DFT results

Compound & Symmetry & Case & Theory & Remark & Result \\
\hline
hexagonal BaCu$_2$Al & P6$_3$/mmc & - & DFT-PBEsol & - & lowest Γ-point phonon frequency excluding acoustic modes (imaginary reported as negative) 32.49 1/cm \\
Ti4C3O & R-3m & neutral N interstitial, 32-atom cell, from the pure elements & DFT-PBEsol & - & defect formation energy 1.60 eV \\
rhombohedral ScVCr$_2$O$_6$ & R3 & neutral hydrogen at an interstitial site ($\mathrm{H_{i}}$), 40-atom supercell, referenced to the pure elements & r2SCAN+rVV10 & doubtful: it includes the strain energy of another functional's geometry & defect formation energy 0.38 eV \\
tetragonal Fe$_4$AlSi$_3$ & P4/mmm & neutral missing aluminum atom ($\mathrm{v_{Al}}$), 32-atom supercell, referenced to the pure elements & hybrid DFT (HSE06) & doubtful: it includes the strain energy of another functional's geometry & defect formation energy 4.04 eV \\
tetragonal ZrTaIr$_2$ & P4/mmm & (110) surface, film 8.4 angstroms in thickness & DFT-PBEsol & - & DOS near E$_F$ (about ±0.2 eV) 0.973 states/eV per atom \\
hexagonal CeIrAlH$_2$ & P6$_3$/mmc & - & DFT-PBEsol & - & a 4.362 Å; c 7.943 Å \\
rhombohedral Ga$_2$AlBAs$_4$ & R3m & (11-20) surface, film 3.9 angstroms in thickness & DFT (r2SCAN) & - & calculated lowest direct bandgap 2.046 eV \\
rhombohedral IrPt$_3$Sb$_8$ & R-3 & - & vdW-DF2 & doubtful & DOS near E$_F$ (about ±0.4 eV) 0.408 states/eV per atom \\
monoclinic Sc$_3$BiSe$_4$S$_2$ & P2$_1$/m & - & DFT-PBEsol & - & reciprocal of the direction-averaged inverse hole effective mass 0.701 m_e; mixing enthalpy with respect to P21/m Sc$_3$BiS$_6$ and P21/m Sc$_3$BiSe$_6$ 8.932 meV atom⁻¹ \\
rhombohedral CoSe & R-3m & two-dimensional structure, 1L & DFT (LDA) & - & DOS near E$_F$ (about ±0.2 eV) 0.905 states/eV per atom \\
monoclinic La$_2$Ru$_2$Ga & C2/c & - & TM & - & atomic volume 21.5 Å³/atom \\
IrPd3Al4 & R3 & neutral Ir vacancy, 32-atom cell, from the pure elements & BEEF-vdW & doubtful: it includes the strain energy of another functional's geometry & defect formation energy 2.21 eV \\
orthorhombic FeRh$_2$Al$_8$ & Immm & (001) surface, film 16.0 angstroms in thickness & r2SCAN+rVV10 & not the ground state & DOS near E$_F$ (about ±0.2 eV) 0.269 states/eV per atom; degree of spin polarisation around E$_F$ 28.46 %; max. atomic spin moment m$_s$ 1.691 μ_B \\
enargite-type Cu$_3$SbS$_4$ & - & substitutional platinum impurity at the copper site ($\mathrm{Pt_{Cu}}$) (site 1 of 2), 1 in every 12 substituted & DFT-PBEsol & - & DOS near E$_F$ (about ±0.4 eV) 0.415 states/eV per atom \\
HfPt4S2Se8 & Cm & - & HSEsol & - & calculated energy band gap 0.46 eV \\
monoclinic ordered Sr$_{0.2}$Ca$_{0.8}$S & C2/m & - & DFT-PBEsol & - & lowest Γ-point phonon frequency excluding acoustic modes (imaginary reported as negative) 101.5 1/cm \\
CaRhSi & P4/nmm & (100) surface, 4.1 Å film & mBEEF & - & DOS near E$_F$ (about ±0.2 eV) 0.885 states/eV per atom \\
orthorhombic Ga$_3$NPAs & Imm2 & (010) surface, film 5.5 angstroms in thickness & hybrid DFT (HSE06) & - & calculated lowest direct bandgap 0.692 eV \\
rhombohedral ordered InP$_{0.25}$As$_{0.75}$ & R-3m & - & DFT (LDA) & - & DOS near E$_F$ (about ±0.2 eV) 0.564 states/eV per atom \\
CrPS3Te & C2/m & - & HISS & - & reciprocal of the direction-averaged inverse hole effective mass 0.777 m_e; max. atomic spin moment m$_s$ 3.046 μ_B \\
hexagonal Y$_3$PtIn$_3$Sn$_2$ & P-62m & (10-10) surface, film 13.0 angstroms in thickness & MACE-MPA-0 (machine-learned potential) & - & surface energy 0.76 J m-2 \\
rhombohedral ordered Hf$_{0.75}$Zr$_{0.25}$Co & R-3m & neutral missing hafnium atom ($\mathrm{v_{Hf}}$) (site 2 of 2), 32-atom supercell, referenced to the pure elements & DFT (r2SCAN) & - & defect formation energy 3.16 eV \\
trigonal SrNi$_2$F$_6$ & P-31m & (11-20) surface, film 5.2 angstroms in thickness & DFT (r2SCAN) & - & ionisation energy 6.80 eV \\
monoclinic UAg$_2$Tl$_2$Se$_4$ & C2/m & (010) surface, film 8.3 angstroms in thickness & DFT (LDA) & - & max. atomic spin moment m$_s$ 2.090 μ_B \\